Simulation summary

[r²SCAN] Sr2Au3AgGa4 in P-4m2: electronic density of states near the Fermi level (within about 0.4 eV) = 0.435 states/eV per atom
[r²SCAN] tetragonal SRO in No. 140, Cd at the Ru position (CdRu), site fraction 1/8: lattice parameter along the a axis = 5.544 Å, c-axis lattice parameter = 8.087 Å, average nearest-neighbor distance at the 6-coordinate dopant site = 2.165 Å, volume change per atom = 2.463 %